DFT results

Task: estimate the r2SCAN result for MgAlF5 (P212121).
Answer: DOS effective mass md* of the conduction band 0.54 m0, CB effective density of states at 300 K 1e+19 per cm³, CB1–CB2 separation 0.92 eV, hole effective mass mh* 16 m0, effective hole mass for density of states calculations 14 m0 and effective density of states in the valence band at 300 K 1.3e+21 per cm³